First-principles data

Within SG4, V2Ta3Nb2C7 (space group R3m, #160) (remark: doubtful: it includes the strain energy of another functional's geometry) is found to have a formation energy of -0.6 eV per atom.

Mg2CdI6 (space group C2/m) was studied in r²SCAN+D3(BJ), where its electron effective mass equals 0.77 electron masses.

Fe2PtAgNi4 (space group P4/mmm, #123) was studied in MACE-MPA-0 (machine-learned potential), where its lowest optical phonon at the zone centre (negative if imaginary) equals 110.3 cm⁻¹.

LiBi2NbO6 (space group R3, #146) (ordered R3 structure with 67% unlike-atom pairs) was studied in HSE06 hybrid DFT (remark: doubtful: a label or description may not fit the structure that was computed), where its median energy of the optical transitions equals 6.726 eV.

Within AM05, BaBiLiSSe2 (space group Cmcm) is found to have a hole mass (harmonic mean over directions) of 0.368 m_e.

Within HSE06 hybrid DFT, inverse Heusler Fe2CoSi (space group F-43m, #216) (biaxially strained by +3% in the (001) plane) (remark: doubtful: the run may have ended in a false, metastable or unconverged electronic or spin state) is found to have a density of states within about 0.2 eV of the Fermi level of 0.499 states/eV per atom, a spin polarisation near the Fermi level of -50.67 % and a largest spin moment on one atom of 3.026 μB.

ordered Cd0.25Hg0.75S (space group P-43m, #215) (at the lattice parameters of MgHg3S4) was studied in BLYP, where its shear modulus (Hill average) equals 14.76 GPa, its Young's modulus (Hill average) equals 40.38 GPa, its elastic constant C11 equals 61.21 GPa, its elastic constant C12 equals 45.64 GPa, its elastic constant C44 equals 22.63 GPa and its Poisson's ratio (Hill average) equals 0.368.

Within DFT (PBEsol), Ti2TaNbNi2Al10 (space group I4/mmm, #139) is found to have a formation energy of -0.3 eV per atom.